Cd$_2$Zn$_3$S$_5$ [Cm, No. 8] / PBE0-1/3 / computed maximum bandgap in the neighbourhood of the Fermi energy: 3.950 eV / computed HOMO-LUMO gap: 3.950 eV
Li$_3$VF$_6$ [C2/c, No. 15], neutral F vacancy (site 1 of 9), cell size N$_{atoms}$ = 60 / r²SCAN / total magnetic moment per cell: 13 μB / maximum site-projected spin moment: 2.038 μB
Li$_2$O, (311)-oriented slab, t ≈ 14 Å, outermost Li atoms replaced with Ag / HSEsol / ionization potential (IP): 5.15 eV
Pb$_3$SSe$_2$ [C2/m, No. 12] / HISS / computed band-gap energy: 0.90 eV
BeAg₂SiS₄ [I4̄, #82], B_Si defect, 1/5 substitution / GGA-PBEsol / substitutional energy: 1.66 eV
MgNbPt$_2$ [P4/mmm, No. 123], neutral Nb vacancy, cell size N$_{atoms}$ = 32 / HSE / DOS within ~0.4 eV of E$_F$: 0.373 states/eV per atom
Nb2AsP [C2], Bi substituting for P (site 2 of 2), 1 in 9 / HSE / computed HOMO-LUMO gap: 0.000 eV
Co$_2$FeSi [Fm$\bar{3}$m, No. 225], Fe-site Pt, 25% Pt substitution / GGA-PBEsol / DOS within ~0.4 eV of E$_F$: 0.797 states/eV per atom / spin polarisation of the electronic states near the Fermi level: -48.45 % / total magnetic moment per cell: 17.28 μB / maximum site-projected spin moment: 2.720 μB
Ba$_2$SrCa [P4mm, No. 99] / r²SCAN / cell parameter a: 4.977 Å / cell parameter along the c axis: 9.240 Å
BiScTe$_3$ [R3m, No. 160], 2D sheet, 1 ML / evGW0@r2SCAN / computed E$_g$^dir: 1.045 eV
RbNaTlBi, (11$\bar{2}$0)-oriented slab, slab thickness of about 11 Å, indexed in the ordered cell, Na atoms nearest the surface replaced with In / r²SCAN / electron affinity (EA): 3.05 eV
CrCoPt$_2$ [P4/mmm, No. 123], neutral Pt antisite on the Cr site, cell size N$_{atoms}$ = 32 / GGA-PBEsol (remark: doubtful) / DOS within ~0.4 eV of E$_F$: 1.085 states/eV per atom / spin polarisation of the electronic states near the Fermi level: 69.87 % / total magnetic moment per cell: 4.21 μB / maximum site-projected spin moment: 2.611 μB